DFT results

According to AM05, BaHf2O7Zr (C2) (remark: doubtful) has a conduction-band effective mass of 1.59 m0.
According to GGA-PBEsol, BiO2 (C2/c) (+2% biaxial strain in the (001) plane) has a conduction-band effective mass of 0.57 m0.
According to HSE, CN4Si2 (Aea2) (-1% uniaxial strain along [010]) has a conduction-band effective mass of 0.96 m0.
According to GGA-PBEsol, AsGaHNa (P63mc) has a conduction-band effective mass of 0.08 m0.
According to HSE, CuO6V2 (P-1) (-2% uniaxial strain along [001]) (remark: doubtful) has a conduction-band effective mass of 2.35 m0.
At the r²SCAN+D3(BJ) level, SnO (Pmn21) (+4.5% shear strain between [100] and [001]) shows a conduction-band effective mass of 0.35 m0.
At the HSE06+D3(BJ) level, C32H30O8S2 (P-1) (at 2 GPa) (remark: doubtful: the k-points may have missed a band edge, or a crossing of bands) shows a conduction-band effective mass of 3.80 m0.
According to GLLB-SC, Br2Cl4Rb2Te (I4/mmm) (-0.8% uniaxial strain along [110]) has a conduction-band effective mass of 0.68 m0.
According to r²SCAN, anticotunnite Li2O has a conduction-band effective mass of 0.85 m0.
According to DFT-LDA, Mg4S3Te3Zn2 (P3m1) has a conduction-band effective mass of 0.18 m0.
At the MS0 level, BaCaS4Sr2 (Cmmm) (-1% biaxial strain in the (001) plane) (remark: doubtful) shows a conduction-band effective mass of 0.45 m0.
According to HSE06+D3, ClF5 (Cmc21) (remark: doubtful: two programs disagree under rev-vdW-DF2) has a conduction-band effective mass of 4.78 m0.
At the GGA-PBEsol level, Cd2Pb5Se2Te5 (R3m) (remark: doubtful: the gap is so narrow that the bands may be inverted) shows a conduction-band effective mass of 0.14 m0.
At the r²SCAN level, AlInS2Te2Zn (C2) (remark: doubtful) shows a conduction-band effective mass of 0.26 m0.
According to rev-vdW-DF2, Sn3Br4I2 (P-3m1) (+2% biaxial strain in the (0001) plane) has a conduction-band effective mass of 0.54 m0.
According to rev-vdW-DF2, MoO3-II (P21/m) (+4.5% shear strain between [100] and [010]) (remark: doubtful: two programs disagree under rev-vdW-DF2) has a conduction-band effective mass of 1.00 m0.